Simulation summary

Calculations on ordoñezite (ZnSb2O6) with r²SCAN's bands fitted to HSE06's (with spin-orbit coupling) yield a band gap of the bands used, in HSE06 with spin-orbit coupling of 2.86 eV.

With r²SCAN's bands fitted to HSE06's (with spin-orbit coupling), we obtain for Mg2AsN3 in Cmc21 a band gap of the bands used, in HSE06 with spin-orbit coupling of 4.14 eV.

With r²SCAN's bands fitted to HSE06's (with spin-orbit coupling), we obtain for SnSr4N4 in P-1 a band gap of the bands used, in HSE06 with spin-orbit coupling of 1.67 eV.

With r²SCAN's bands fitted to HSE06's (with spin-orbit coupling), we obtain for Mg4NaP3 in R-3m a band gap of the bands used, in HSE06 with spin-orbit coupling of 2.00 eV.

Calculations on CdCu2GeSe3S in Cm with r²SCAN's bands fitted to HSE06's (with spin-orbit coupling) yield a band gap of the bands used, in HSE06 with spin-orbit coupling of 1.03 eV.

With r²SCAN's bands fitted to HSE06's (with spin-orbit coupling), we obtain for GaSb a band gap of the bands used, in HSE06 with spin-orbit coupling of 0.65 eV.

Calculations on Be2CdSe3 in Fdd2 with r²SCAN's bands fitted to HSE06's (with spin-orbit coupling) yield a band gap of the bands used, in HSE06 with spin-orbit coupling of 3.27 eV.

With r²SCAN's bands fitted to HSE06's (with spin-orbit coupling), we obtain for SnGa4O8 in C2/m a band gap of the bands used, in HSE06 with spin-orbit coupling of 4.04 eV.

Calculations on AlInSb2 in I-42d with r²SCAN's bands fitted to HSE06's (with spin-orbit coupling) yield a band gap of the bands used, in HSE06 with spin-orbit coupling of 1.08 eV.

Calculations on BeZn3S4 in I-42m (temperature: 600, bands: hse06, carriers: electrons, doping: 19) with r²SCAN's bands fitted to HSE06's (with spin-orbit coupling) yield a band gap of the bands used, in HSE06 with spin-orbit coupling of 4.03 eV.

Calculations on zinc-blende BePo in F-43m with r²SCAN's bands fitted to HSE06's (with spin-orbit coupling) yield a band gap of the bands used, in HSE06 with spin-orbit coupling of 1.37 eV.

Calculations on ZrPbO4 in I41/a with r²SCAN's bands fitted to HSE06's (with spin-orbit coupling) yield a band gap of the bands used, in HSE06 with spin-orbit coupling of 3.00 eV.

Calculations on Mg2TeSe in R3m with r²SCAN's bands fitted to HSE06's (with spin-orbit coupling) yield a band gap of the bands used, in HSE06 with spin-orbit coupling of 2.45 eV.

With r²SCAN's bands fitted to HSE06's (with spin-orbit coupling), we obtain for GaNaS2 in I-42d a band gap of the bands used, in HSE06 with spin-orbit coupling of 3.80 eV.

Calculations on ZnMg8N6 in P63/mcm with r²SCAN's bands fitted to HSE06's (with spin-orbit coupling) yield a band gap of the bands used, in HSE06 with spin-orbit coupling of 2.19 eV.

Calculations on CdBiO3 in R3 with r²SCAN's bands fitted to HSE06's (with spin-orbit coupling) yield a band gap of the bands used, in HSE06 with spin-orbit coupling of 1.76 eV.

With r²SCAN's bands fitted to HSE06's (with spin-orbit coupling), we obtain for ZnGeAsP in Cc (temperature: 300, bands: hse06, carriers: holes, doping: 19) a band gap of the bands used, in HSE06 with spin-orbit coupling of 1.57 eV.

With r²SCAN's bands fitted to HSE06's (with spin-orbit coupling), we obtain for scheelite-type BaWO4 in I41/a a band gap of the bands used, in HSE06 with spin-orbit coupling of 6.27 eV.

Calculations on Sc2CaTe4 in C2/m (temperature: 300, bands: hse06, carriers: holes, doping: 19) with r²SCAN's bands fitted to HSE06's (with spin-orbit coupling) yield a band gap of the bands used, in HSE06 with spin-orbit coupling of 0.82 eV.

With r²SCAN's bands fitted to HSE06's (with spin-orbit coupling), we obtain for Zn2TeSe in P-4m2 (temperature: 300, bands: hse06, carriers: electrons, doping: 19) a band gap of the bands used, in HSE06 with spin-orbit coupling of 1.73 eV.

With r²SCAN's bands fitted to HSE06's (with spin-orbit coupling), we obtain for HgZn2Te3 in Cc a band gap of the bands used, in HSE06 with spin-orbit coupling of 1.06 eV.

With r²SCAN's bands fitted to HSE06's (with spin-orbit coupling), we obtain for CuGePS in Pca21 (temperature: 600, bands: hse06, carriers: electrons, doping: 19) a band gap of the bands used, in HSE06 with spin-orbit coupling of 1.26 eV.

With r²SCAN's bands fitted to HSE06's (with spin-orbit coupling), we obtain for Be4Te3Se in P-4m2 a band gap of the bands used, in HSE06 with spin-orbit coupling of 2.30 eV.

With r²SCAN's bands fitted to HSE06's (with spin-orbit coupling), we obtain for Hg2GeSiP4 in I-4 a band gap of the bands used, in HSE06 with spin-orbit coupling of 1.44 eV.